First-principles data

[HSE06] GaP, Cu substituting for Ga (Cu_Ga), charge 0, spin 1, about C3v symmetry, nucleus: Cu with 4 P at 2.27 to 2.32 Å, part of the defect and with the most spin (remark: sensitive to the k-mesh): net spin on the atom (in its Voronoi cell) = 0.381 electrons, net s spin on the atom (in its PAW sphere) = -0.005 electrons, net p spin on the atom (in its PAW sphere) = 0.032 electrons, net d spin on the atom (in its PAW sphere) = 0.287 electrons
[B2GP-PLYP-D3(BJ)//ωB97X-D3(BJ)] gaseous MgCp(iPr), name: (cyclopentadienyl)(isopropyl)magnesium (remark: not checked against measurements; the ion is at best metastable): adiabatic electron affinity = -0.06 eV, anion vertical detachment energy = 0.39 eV
[rev-vdW-DF2] bare (100) surface of MgO, ordered monolayer of the thiol C6H6S (R-SH → RS* + H*, R = phenyl, H* on a surface anion) (remark: not checked against measurements; a small difference, which magnifies errors; at one density or more, protons moved, so the layer isn't quite the equation's product): reaction energy per added molecule (on going from 3.25 to 3.79 per nm², negative if favourable) = -0.8 eV, reaction energy per added molecule (on going from 3.79 to 4.55 per nm², negative if favourable) = -0.9 eV
[r²SCAN ΔSCF] amorphous In-Ga-Zn-O (In:Ga:Zn = 2:3:1), O atom (neighbours Ga at 1.87 Å (which has 4 O), Ga at 1.88 Å (4 O), Ga at 1.92 Å (4 O); 2.9 Å from the defect) at an O vacancy (charge 0; the missing O was bonded to 1 In and 2 Ga; nearest metals Ga at 1.6 Å, In at 1.7 Å, Ga at 2.8 Å, Ga at 3.2 Å and Ga at 3.6 Å) (remark: not checked against measurements; a learned potential made the glass; includes a lasting rearrangement of the glass): core-level O 1s binding-energy shift (relative to its element's mean in the defect-free film) = 1.25 eV
[HSE06 on r²SCAN geometries] Ga-Zn-O in the amorphous phase (Ga:Zn at. ratio 1:1), O atom (bonded to 1 Ga and 2 Zn; 3.53 Å from the defect) at interstitial H (charge -1; as H on metal; nearest metals Zn at 1.6 Å, Zn at 1.8 Å, Ga at 3.1 Å, Ga at 3.2 Å and Zn at 3.3 Å) (remark: such values missed their lab check; a learned potential made the glass; usually not the lowest form at this charge): quadrupole coupling C_Q of ¹⁷O = 5.13 MHz
[PBEsol on r²SCAN+rVV10 geometries] substrate-free Hf₀.₅Zr₀.₅O₂ film 6 cation layers thick, cut parallel to the (111) plane of the monoclinic P21/c crystal, Hf and Zr in alternate planes, bare, doped with 2 N for O and 1 O vacancy per 49 Å² cell, dopants in the outermost cation layer (remark: the same calculation in r2SCAN+rVV10 missed its lab check): segregation energy from the film's middle (negative if favorable) = -0.533 eV per N
[r²SCAN+rVV10] anatase TiO₂(001) hydroxylated to 4.7 terminal OH groups/nm², surface O atom (bonded to H and Ti, and to Ti of the adsorbate; donating an H bond to O; 0.1 Å above the adsorbate-free surface's top heavy atom) beside the adsorbed product of the step O-TiI3* + H2O → O-TiI2(OH)* + HI (earlier: TiI4 binds at O-H and loses I as HI), coverage = 0.78/nm2 (remark: the real surface's full reconstruction is left out; the product may have lower forms): bond length O-H = 0.99 Å, bond length O-Ti = 2.03 Å, bond length O-Ti (to the adsorbate) = 1.94 Å, hydrogen-bond length from H to its acceptor (donated to O) = 1.64 Å
[r2SCAN] C (space group Fd3̄m), O solute atom at an C lattice site, coherent TB on (111),, charge state 0: Bader charge of O (on the site nearest the fault plane) = -1.08 e, distance from O to its nearest atom (on the site nearest the fault plane) = 1.423 Å, Bader charge of O (far from the fault) = -1.08 e, distance from O to its nearest atom (far from the fault) = 1.421 Å, relaxation volume (far from the fault) = 4.3 Å³
[HSE06 ΔSCF on r²SCAN+rVV10 geometries] hydroxylated m-HfO₂(1̄11) surface with terminal OH, bridging OH and H₂O coverages of 2.3, 2.3 and 2.3 nm⁻², N atom (in C8H26N4Zr; bonded to 2 C and Zr; one of 2 alike) of reacted Zr(NMe2)4 (turned into C8H26N4Zr (with H2 from the slab, on O)), coverage = 0.76/nm2 (remark: not checked against measurements; other products may be lower): core-level N 1s binding-energy shift (relative to N bonded to 2 C and Zr in gaseous Zr(NMe2)4) = 0.66 eV
[r²SCAN+rVV10] AlMe2(OiPr) adsorbed on Ge(100)-(2×1), with one OH and one H on each dimer, and every OH on the same side of the row, molecularly adsorbed at 0.78 per nm²: deformation energy of the surface = 0.23 eV, deformation energy of the adsorbate = 0.46 eV, interaction energy of the deformed adsorbate and surface = -2.62 eV, nonlocal dispersion term of the adsorption energy = -0.47 eV
[harmonic transition-state theory on rev-vdW-DF2] the reaction HCOOH* → CHOH* + O* on Ru(10-15) precovered with 5.9 C2H5 per nm², 1.35 nm² cell (remark: this method missed its lab check on clean surfaces' barriers; the layer rearranges into a higher form than its reference, and a lower one may exist; the layer rearranges into a lower form than its reference; the layer has a lower arrangement that the search missed; the search may have missed a lower arrangement of the layer): log10 of the backward rate constant in s⁻¹ (300 °C, per site at unit coverages) = -1.1
[harmonic transition-state theory on optB88-vdW//rev-vdW-DF2] the reaction HCN* → CH* + N* on Al-terminated Ni2Al3(10-11) (remark: the same calculation in rev-vdW-DF2 missed its lab check on barriers): log10 of the forward rate constant in s⁻¹ (200 °C) = -0.5, log10 of the forward rate constant in s⁻¹ (300 °C) = 1.9, log10 of the forward rate constant in s⁻¹ (400 °C) = 3.6, log10 of the backward rate constant in s⁻¹ (300 °C, per site at unit coverages) = -15.7, log10 of the reaction probability per collision from the gas (300 °C) = 0.0